Calculated properties

- amorphous InGaZnO4 of low density (5.24 g/cm³), Ga atom (bonded to 4 O; 1.98 Å from the defect) at an O vacancy holding one H (charge +1; as H on metal; the missing O was bonded to 1 In, 2 Ga and 1 Zn; nearest metals Ga at 2.0 Å, Ga at 2.0 Å, Zn at 2.1 Å, In at 2.4 Å and Zn at 3.7 Å): HSE06 on r²SCAN geometries (remark: such values missed their lab check; a learned potential made the glass; the structure isn't a minimum in HSE06) NQCC C_Q for Ga-71 -14.9 MHz